Computed values

- Au3InSb [Cmcm]: r2SCAN principal EFG component V$_{zz}$ at the In site 1.90 ×10²¹ V/m², asymmetry parameter η of the In EFG tensor 0.10, In quadrupolar coupling constant C$_Q$ (absolute value) 35.5 MHz, highest In NQR frequency 5.91 MHz, principal EFG component V$_{zz}$ at the Sb site 12.6 ×10²¹ V/m², asymmetry parameter η of the Sb EFG tensor 0.83
- orthorhombic Ba$_2$Au$_5$Ga$_5$ [Amm2]: r2SCAN N_5d(E$_F$) of Ba in states/(eV·Ba atom) 0.43, N_5d(E$_F$) of Au in states/(eV·Au atom) 0.057, N_4s(E$_F$) of Ga in states/(eV·Ga atom) 0.051, N_4p(E$_F$) of Ga in states/(eV·Ga atom) 0.24
- NbNi9In2 [P4/mmm]: r2SCAN worst-axis resistivity scaling figure of merit ρ$_0$ × λ 28.9 ×10⁻¹⁶ Ω m², spin polarization of the current 11 %
- hexagonal Sc$_3$IrIn$_3$Si$_2$ [P$\bar{6}$2m]: r2SCAN modulus of elasticity in shear 61.5 GPa, Young's modulus 154 GPa, Poisson's ratio (μ) 0.25, crystal density 6.88 g/cm^3, inverse volume compressibility 104 GPa, universal elastic anisotropy (A$_U$) 0.12
- tetragonal K$_2$Mg$_2$SbP [P4mm]: r2SCAN r²SCAN bandgap excluding SOC 1.72 eV
- Ba2Fe3F10 [P21/c]: r2SCAN+U energy separation to the next valence band of the same spin 0.00 eV
- cubic Fr$_2$MoBr$_6$ [Fm$\bar{3}$m]: r2SCAN+U+rVV10 mean atomic volume 34.9 A^3/atom
- tetragonal Sc$_2$CoCu$_2$ [I4/mmm]: r2SCAN ε′(633 nm) 1.9, imaginary part of the dielectric function at 633 nm 14
- monoclinic Sr$_3$Si$_2$As$_4$ [C2/c]: GW (G0W0 from r2SCAN) calculated VBM–CBM gap 1.85 eV
- tetragonal La$_2$OsAgC [P4/mmm]: r2SCAN number of electrons in occupied 5d states per La atom 2.1, normalized first moment of the occupied La 5d projected density of states about E$_F$ -2.22 eV, number of electrons in occupied 4f states per La atom 0.2, normalized first moment of the occupied La 4f projected density of states about E$_F$ -1.83 eV, number of electrons in occupied 5d states per Os atom 6.8, normalized first moment of the occupied Os 5d projected density of states about E$_F$ -2.23 eV
- triclinic C$_2$H$_{12}$Cl$_2$N$_8$O$_{10}$Sr [P$\bar{1}$]: r2SCAN+rVV10 hydrostatic pressure coefficient of the energy gap 42.0 meV/GPa, calculated slope of E$_g$ versus the natural logarithm of volume -0.91 eV, calculated hydrostatic deformation potential of the lowest direct gap (dE/d ln V) -0.87 eV, inverse volume compressibility 21.6 GPa
- tetragonal ScIn$_2$Sn [P4/mmm]: r2SCAN unscreened Drude ħω_p 6.25 eV, lowest plasmon energy 12.88 eV, LSPR quality factor −ε′/ε″ (λ = 633 nm) 0.52, fraction of incident sunlight absorbed by an opaque specimen 28 %, VLT (10 nm film) 18 %, hyperbolic bandwidth 0.00 eV
- Li4YPu3S8 [R-3m]: r2SCAN saturation magnetic polarisation J$_s$ 0.51 T
- orthorhombic Cs$_2$AgSb [Cmcm]: r2SCAN+rVV10 shifted to the HSE06 gap calculated absorption onset energy minus bandgap 0.22 eV, photon energy at which the direct absorption coefficient reaches 10 μm⁻¹ 2.24 eV, 589 nm absorption coefficient due to k-conserving transitions 3.1 per μm, maximum theoretical PV efficiency for a 0.5-micrometer-thick absorber (direct absorption only) 22.7 %
- K3CeF8 [Pm-3m]: r2SCAN minimum Ce–F interatomic distance 2.27 Å, minimum K–F interatomic distance 2.69 Å
- TbAg(C2O4)(SO4)·H2O [C2/m]: r2SCAN+rVV10 energy offset between the first and second valence bands 0.03 eV